Crystal & Space group & System & Theory & Remark & Result & expt. \\
\hline
Ba$_2$N (barium nitride) & R$\bar{3}$m, No. 166 & (11$\bar{2}$0) surface, slab thickness = 6.0 Å & PBE & - & surface energy 0.31 J/m2 & - \\
anatase HfO$_2$ & - & Pd-for-Hf substitution (Pd$_{Hf}$), 1-in-10 doping, with -0.5% equibiaxial strain parallel to (001) & LDA & doubtful: it includes the strain energy of another functional's geometry & substitution energy 11.10 eV & - \\
Ti2CN & R-3m & Zr substituting for Ti, 1 in 14 & PET-OMat-S (machine-learned potential) & - & substitution energy 0.39 eV & - \\
Ba$_2$ZrNbO$_6$ (barium zirconium niobium oxide) & P4/mmm, No. 123 & N-for-O substitution (N$_{O}$) (next to 2 Nb), 1 out of 24 & PBE & - & density of states within about 0.4 eV of the Fermi level 0.180 states/eV per atom & - \\
GaB2P3 & I-4m2 & - & PBE & - & lattice constant a 3.398 Å; lattice constant c 14.97 Å & - \\
La$_4$MnFe$_3$Si$_4$ (lanthanum manganese iron silicide) & I$\bar{4}$2m, No. 121 & - & PBEsol & - & calculated band gap 0.00 eV & - \\
Y3LuN4 & Pm-3m & - & PBE & doubtful: the gap is so narrow that the bands may be inverted & hole mass (harmonic mean over directions) 0.364 m_e & - \\
L11 CoPt & - & - & PBEsol & - & net magnetic moment 1.05 μB/atom & CoPt (CuAu type, P4/mmm): saturation moment per atom = 1 μB (0 K, ordered state) \\
fergusonite YNbO4 & C2/c & (010) surface, 5.5 Å film & r2SCAN & - & mean distance to the nearest neighbour 1.908 Å; distance between the film's outermost nuclei 4.635 Å; shortest distance between two atoms 1.839 Å & - \\
ScInAl$_2$N$_4$ (scandium indium aluminum nitride) & P3m1, No. 156 & neutral In on the Sc site (In$_{Sc}$), 32 atoms per supercell & HSE06 & - & calculated widest gap near the Fermi level 2.578 eV; calculated gap between filled and empty levels 2.578 eV & - \\
Mg$_2$CdZnO$_4$ (magnesium cadmium zinc oxide) & P3m1, No. 156 & (11$\bar{2}$0) surface, slab thickness = 6.6 Å & PBE+D3 & - & ionization energy 5.77 eV & - \\
ordered W$_{0.5}$Mo$_{0.5}$Se$_2$ & - & sheet & HSE06@PBE & - & ionization energy 5.31 eV & - \\
HfSiO4 & Cmmm & (010) surface, 6.5 Å film & PBE & - & calculated band gap 1.99 eV & bulk HfSiO4 (amorphous): band gap = 6.0 eV \\
AgCuAl$_2$ intermetallic & Imm2, No. 44 & (100) surface, slab thickness = 8.7 Å & PBE & - & density of states within about 0.2 eV of the Fermi level 0.403 states/eV per atom & - \\
Ca1 Cl1 H1 & P6$_3$/mmc, No. 194 & (11$\bar{2}$0) surface, slab thickness = 5.8 Å & PET-MAD-S 1.6 (machine-learned potential) & - & surface energy 0.67 J/m2 & - \\
AlInO3 & R3c & (11-20) surface, 10.4 Å film & PBE & - & surface energy 1.19 J/m2 & - \\
InAl2Sb3 & P3m1 & (11-20) surface, 8.9 Å film & SCAN & doubtful: it includes the strain energy of another functional's geometry & surface energy 0.57 J/m2 & - \\
TiCu6Al & Pmm2 & - & PBEsol & - & volume 12.2 Å³/atom & - \\
ZrS$_2$ (zirconium sulfide) & P$\bar{3}$m1, No. 164 & neutral interstitial Cu atom (Cu$_{i}$), 27-atom supercell at -4.5% equibiaxial strain parallel to (0001), S-rich growth conditions & LDA & doubtful: it includes the strain energy of another functional's geometry & formation energy -0.55 eV & - \\
beta-tin-type InSb & I$\bar{4}$m2, No. 119 & (100) surface, slab thickness = 17.9 Å & r2SCAN & - & surface energy 0.39 J/m2 & - \\
NaLiTa$_2$O$_6$ (sodium lithium tantalum oxide) & R3, No. 146 & - & PBE0@PBE & - & calculated band gap 7.12 eV & - \\
Pd2Ni3 & C2/m & (100) surface, 11.2 Å film & MEAM (force field) & - & surface energy 1.75 J/m2 & - \\
TaW$_3$Se$_8$ (tantalum tungsten selenide) & P$\bar{6}$m2, No. 187 & - & PBE+D3(BJ) & - & bulk modulus 57 GPa & - \\
Al2 C1 S1 Zr4 & P$\bar{3}$m1, No. 164 & N-for-C substitution (N$_{C}$), 1 out of 4 & PBE & doubtful: it includes the strain energy of another functional's geometry & substitution energy -2.17 eV & - \\